DFT results

| formula | space group | theory | result | measured |
|---|---|---|---|---|
| Pt12Si5 | P4/n | r2SCAN meta-GGA | mass density 16.35 g/cm^3; energy relative to competing phases 92 meV atom⁻¹; cohesive energy per atom 5.99 eV atom⁻¹; density of states at the Fermi level 0.31 per eV per atom | density = 16.83 g/cm³ (α, high-temperature, Pt12Si5 type) |
| CoPt3As8 | R-3 | r2SCAN meta-GGA | mass density 9.86 g/cm^3; energy relative to competing phases 44 meV atom⁻¹; cohesive energy per atom 4.18 eV atom⁻¹; density of states at the Fermi level 0.39 per eV per atom | - |
| Ti₂TaW₂C₅ | P6₃/mmc | r2SCAN meta-GGA | mass density 11.28 g/cm^3; energy relative to competing phases 21 meV atom⁻¹; cohesive energy per atom 7.75 eV atom⁻¹; density of states at the Fermi level 0.27 per eV per atom | - |
| HoWO₄Cl | C2/m | r2SCAN meta-GGA | mass density 6.21 g/cm^3; energy relative to competing phases -19 meV atom⁻¹ | - |
| Sc₄NiSi₈ | Pmm2 | r2SCAN meta-GGA | mass density 3.64 g/cm^3; energy relative to competing phases 69 meV atom⁻¹; cohesive energy per atom 5.05 eV atom⁻¹; density of states at the Fermi level 0.27 per eV per atom | - |
| Ag3TaSe4 | P-43m | r²SCAN+rVV10 | mass density 5.85 g/cm^3; energy relative to competing phases 11 meV atom⁻¹; cohesive energy per atom 4.01 eV atom⁻¹ | - |
| Ba₂OsO₆ | P-3m1 | r2SCAN meta-GGA | mass density 7.24 g/cm^3; energy relative to competing phases -81 meV atom⁻¹; cohesive energy per atom 5.37 eV atom⁻¹ | - |
| Li₂HfN₂ | P6₃mc | r2SCAN meta-GGA | mass density 7.27 g/cm^3; cohesive energy per atom 5.14 eV atom⁻¹ | - |
| ScHfN | P3m1 | r2SCAN meta-GGA | mass density 8.36 g/cm^3; cohesive energy per atom 6.42 eV atom⁻¹; density of states at the Fermi level 0.464 per eV per atom | - |
| anti-K2NiF4-type Ca₄Bi₂O | - | r²SCAN+rVV10 | mass density 5.41 g/cm^3; energy relative to competing phases -65 meV atom⁻¹; cohesive energy per atom 4.16 eV atom⁻¹ | - |
| Ir₃PtP₂ | I4₁md | DFT (PBEsol) | mass density 16.13 g/cm^3; energy relative to competing phases 11 meV atom⁻¹; density of states at the Fermi level 0.19 per eV per atom | - |
| Cs₂Rb₂PdTe₂Cl₂ | Cmcm | r²SCAN+rVV10 | mass density 4.70 g/cm^3; energy relative to competing phases 4 meV atom⁻¹; cohesive energy per atom 3.26 eV atom⁻¹ | - |
| La₂N₃H₃ | Pnma | r2SCAN meta-GGA | mass density 5.59 g/cm^3; energy relative to competing phases -51 meV atom⁻¹; cohesive energy per atom 4.66 eV atom⁻¹ | - |
| ZnBe₂S₃ | P6₁ | r2SCAN meta-GGA | mass density 3.10 g/cm^3; energy relative to competing phases 24 meV atom⁻¹; cohesive energy per atom 4.11 eV atom⁻¹ | - |
| HfSn₂O₄ | P4₂/mbc | r2SCAN meta-GGA | mass density 6.62 g/cm^3; energy relative to competing phases 79 meV atom⁻¹; cohesive energy per atom 5.82 eV atom⁻¹ | - |
| Pd33Se4 | Amm2 | r²SCAN+rVV10 | mass density 10.64 g/cm^3; energy relative to competing phases 40 meV atom⁻¹; cohesive energy per atom 4.31 eV atom⁻¹ | - |
| Mg₁₅HfBeSi₁₅As₂₄P₈ | P1 | r²SCANh | mass density 3.47 g/cm^3; energy relative to competing phases 41 meV atom⁻¹ | - |
| NaZrIr₅Si₂ | P4/mmm | r2SCAN meta-GGA | mass density 13.10 g/cm^3; cohesive energy per atom 6.38 eV atom⁻¹; density of states at the Fermi level 0.557 per eV per atom | - |
| γ-indium(II) selenide | - | r²SCAN+rVV10 | mass density 5.47 g/cm^3; energy relative to competing phases -42 meV atom⁻¹; cohesive energy per atom 3.33 eV atom⁻¹ | density = 5.53 g/cm³ (rhombohedral) |
| HfFeAl | Cmcm | r2SCAN meta-GGA | mass density 9.21 g/cm^3; energy relative to competing phases 17 meV atom⁻¹; cohesive energy per atom 5.26 eV atom⁻¹; density of states at the Fermi level 0.55 per eV per atom | - |
| BeAl₂SiO₆ | Pnma | r2SCAN meta-GGA | mass density 3.88 g/cm^3; energy relative to competing phases 80 meV atom⁻¹; cohesive energy per atom 6.36 eV atom⁻¹ | - |
| Hf₂Si₃Se | Cmcm | r2SCAN meta-GGA | mass density 8.39 g/cm^3; energy relative to competing phases 9 meV atom⁻¹; cohesive energy per atom 5.73 eV atom⁻¹; density of states at the Fermi level 0.17 per eV per atom | - |
| Mg7Cd3O10 | P4/mmm | r2SCAN meta-GGA | mass density 5.20 g/cm^3; energy relative to competing phases 73 meV atom⁻¹; cohesive energy per atom 4.56 eV atom⁻¹ | - |
| K2SnCl4·H2O | Pnma | r²SCAN+rVV10 | mass density 2.75 g/cm^3; energy relative to competing phases -10 meV atom⁻¹; cohesive energy per atom 3.43 eV atom⁻¹ | - |